DFT results

formula	symmetry	system	method	remark	result	measured
15R-SiC	-	-0.5% biaxial strain in the (0001) plane	DFT (r2SCAN)	-	hole conductivity effective mass (directional harmonic mean) 0.696 m_0; strain energy 1.022 meV/atom; avg. in-plane stress (+ = tension) -3.198 GPa	unstrained SiC (phase not stated): hole mass 1 m_e
SnF2Br2	Cmmm	+1.2% biaxial strain in the (010) plane	r²SCAN+D3(BJ)	doubtful	hole conductivity effective mass (directional harmonic mean) 3.695 m_0	-
HfPtS2Se2	P2/m	-	DFT (r2SCAN)	-	hole conductivity effective mass (directional harmonic mean) 0.516 m_0	-
HfGeSi4N8	R3m	-	GFN1-xTB (tight binding)	-	hole conductivity effective mass (directional harmonic mean) 1.052 m_0; Hill-averaged shear modulus GH 140.3 GPa; VRH Young's modulus 342.1 GPa; elastic constant C11 403.8 GPa; elastic constant C12 91.30 GPa	-
In5YN6	P31m	-	DFT (PBEsol)	doubtful	hole conductivity effective mass (directional harmonic mean) 0.315 m_0	-
MgCdZnO₃	P3m1	-	GLLB-SC	doubtful	hole conductivity effective mass (directional harmonic mean) 1.305 m_0	-
InGaAl₂N₄	Pm	+0.75% biaxial strain in the (010) plane	DFT (PBEsol)	-	hole conductivity effective mass (directional harmonic mean) 0.517 m_0; strain energy 1.427 meV/atom; avg. in-plane stress (+ = tension) 2.685 GPa	-
TiAsCl	P3m1	-	PBE+D3(BJ)	-	hole conductivity effective mass (directional harmonic mean) 1.665 m_0; Hill-averaged shear modulus GH 24.77 GPa; VRH Young's modulus 60.62 GPa; elastic constant C11 106.1 GPa; elastic constant C12 24.69 GPa	-
willemite-II Si3N4	I-43d	-2.4% uniaxial strain along [111]	GFN1-xTB (tight binding)	doubtful	hole conductivity effective mass (directional harmonic mean) 2.289 m_0	-
GaAlO₃	R3m	-0.8% biaxial strain in the (11-20) plane	DFT (PBE)	-	hole conductivity effective mass (directional harmonic mean) 0.810 m_0; strain energy 1.286 meV/atom; avg. in-plane stress (+ = tension) -2.622 GPa	-
Cd₃In₂GeO₈	Cm	-3% uniaxial strain along [100], other dimensions held	DFT (LDA)	-	hole conductivity effective mass (directional harmonic mean) 3.503 m_0; uniaxial normal stress (compression negative) -7.755 GPa	-
Ca2PbCl6	P-3m1	-	DFT (PBEsol)	-	hole conductivity effective mass (directional harmonic mean) 1.288 m_0	-
WMoTe₄	P-6m2	+2% biaxial strain in the (0001) plane	rev-vdW-DF2	-	hole conductivity effective mass (directional harmonic mean) 1.188 m_0; strain energy 9.156 meV/atom; avg. in-plane stress (+ = tension) 2.852 GPa	-
WMo₃S₈	P-6m2	-1.5% uniaxial strain along [11-20]	PBE+D3(BJ)	-	hole conductivity effective mass (directional harmonic mean) 0.746 m_0; strain energy 2.882 meV/atom; uniaxial normal stress (compression negative) -3.505 GPa	-
BiBr	C2/m	on the lattice of BiI	rVV10	doubtful: the gap is so narrow that the bands may be inverted	hole conductivity effective mass (directional harmonic mean) 0.332 m_0	-
HfZrO₄	R-3m	-	DFT (PBE)	-	hole conductivity effective mass (directional harmonic mean) 0.718 m_0	-
BaPbZr₂O₆	Amm2	-	DFT (PBE)	-	hole conductivity effective mass (directional harmonic mean) 1.655 m_0	-
MgZnSi₂O₆	R3	-	PBE+D3(BJ)	-	hole conductivity effective mass (directional harmonic mean) 2.224 m_0	-
Sc₃In₂N₅	R-3m	-2% uniaxial strain along [0001]	DFT (PBEsol)	-	hole conductivity effective mass (directional harmonic mean) 0.394 m_0; strain energy 5.251 meV/atom; uniaxial normal stress (compression negative) -6.893 GPa	-
SnSi₄C₅	P3m1	+3.38% shear strain between [1-100] and [11-20]	DFT (PBE)	-	hole conductivity effective mass (directional harmonic mean) 0.608 m_0; strain energy 6.603 meV/atom; shear stress σs 5.383 GPa	-
LuGa₂AlO₆	Cm	-	DFT (PBE)	doubtful	hole conductivity effective mass (directional harmonic mean) 2.622 m_0	-
NaLuS₂	R-3m	+1.2% shear strain between [1-100] and [11-20]	DFT (r2SCAN)	-	hole conductivity effective mass (directional harmonic mean) 0.613 m_0; strain energy 0.455 meV/atom; shear stress σs 0.562 GPa	-
Cd₄SSeTe₂	Pm	-	DFT (PBE)	doubtful	hole conductivity effective mass (directional harmonic mean) 0.462 m_0	-
Ga5PAs3Sb	Cm	-	revPBE	-	hole conductivity effective mass (directional harmonic mean) 0.091 m_0	-